Calculated properties

According to r2SCAN, SrMg₂AuSi (No. 107) (remark: metallic, and in good metals electrons carry most of the heat) has a bulk over shear modulus of 1.73, a longitudinal sound speed of 4.47 km/s, a transverse sound speed of 2.55 km/s, a mean sound speed of 2.84 km/s, a Debye temperature of 297 K and a minimum lattice thermal conductivity of 0.66 W/(m K).

At the r2SCAN level, LaBe₃P₃ (No. 62) (remark: metallic, and in good metals electrons carry most of the heat) shows a bulk over shear modulus of 1.43, a longitudinal sound speed of 6.76 km/s, a transverse sound speed of 4.07 km/s, a mean sound speed of 4.50 km/s, a Debye temperature of 527 K and a minimum lattice thermal conductivity of 1.3 W/(m K).

At the r2SCAN level, Y₄C₇ (No. 14) shows a bulk over shear modulus of 1.78, a longitudinal sound speed of 6.79 km/s, a transverse sound speed of 3.85 km/s, a mean sound speed of 4.28 km/s, a Debye temperature of 523 K and a minimum lattice thermal conductivity of 1.4 W/(m K).

According to r2SCAN, La4Ga2Ge5 (P2/m) (remark: metallic, and in good metals electrons carry most of the heat) has a bulk over shear modulus of 1.48, a longitudinal sound speed of 4.58 km/s, a transverse sound speed of 2.73 km/s, a mean sound speed of 3.03 km/s, a Debye temperature of 310 K and a minimum lattice thermal conductivity of 0.66 W/(m K).

At the r2SCAN level, Zn2In2F7 (C2/m) (remark: metallic, and in good metals electrons carry most of the heat) shows a bulk over shear modulus of 2.95, a longitudinal sound speed of 4.14 km/s, a transverse sound speed of 2.00 km/s, a mean sound speed of 2.25 km/s, a Debye temperature of 281 K and a minimum lattice thermal conductivity of 0.80 W/(m K).

According to r2SCAN+U, InVF₆ (No. 148) has a bulk over shear modulus of 0.88, a longitudinal sound speed of 3.84 km/s, a transverse sound speed of 2.59 km/s, a mean sound speed of 2.82 km/s, a Debye temperature of 352 K and a minimum lattice thermal conductivity of 0.88 W/(m K).

At the r2SCAN+rVV10 level, Ba₃Te₂ (No. 166) (remark: metallic, and in good metals electrons carry most of the heat) shows a bulk over shear modulus of 2.14, a longitudinal sound speed of 2.77 km/s, a transverse sound speed of 1.48 km/s, a mean sound speed of 1.66 km/s, a Debye temperature of 134 K and a minimum lattice thermal conductivity of 0.23 W/(m K).

According to r2SCAN, MgTaB₄ (No. 191) (remark: metallic, and in good metals electrons carry most of the heat) has a bulk over shear modulus of 1.12, a longitudinal sound speed of 7.91 km/s, a transverse sound speed of 5.05 km/s, a mean sound speed of 5.55 km/s, a Debye temperature of 784 K and a minimum lattice thermal conductivity of 2.3 W/(m K).

According to r2SCAN, NiAuF (Pmn21) (remark: metallic, and in good metals electrons carry most of the heat) has a bulk over shear modulus of 2.06, a longitudinal sound speed of 3.24 km/s, a transverse sound speed of 1.76 km/s, a mean sound speed of 1.96 km/s, a Debye temperature of 240 K and a minimum lattice thermal conductivity of 0.63 W/(m K).

At the r2SCAN level, Nb₂Fe₃Al (No. 194) (remark: metallic, and in good metals electrons carry most of the heat) shows a bulk over shear modulus of 1.82, a longitudinal sound speed of 6.12 km/s, a transverse sound speed of 3.44 km/s, a mean sound speed of 3.83 km/s, a Debye temperature of 475 K and a minimum lattice thermal conductivity of 1.3 W/(m K).

At the r2SCAN level, Dy2NiSn6 (Cmmm) (remark: metallic, and in good metals electrons carry most of the heat) shows a bulk over shear modulus of 1.59, a longitudinal sound speed of 3.92 km/s, a transverse sound speed of 2.29 km/s, a mean sound speed of 2.54 km/s, a Debye temperature of 262 K and a minimum lattice thermal conductivity of 0.57 W/(m K).

According to r2SCAN, AgGaAl₁₄ (No. 38) (remark: metallic, and in good metals electrons carry most of the heat) has a bulk over shear modulus of 2.80, a longitudinal sound speed of 6.10 km/s, a transverse sound speed of 3.00 km/s, a mean sound speed of 3.37 km/s, a Debye temperature of 397 K and a minimum lattice thermal conductivity of 1.1 W/(m K).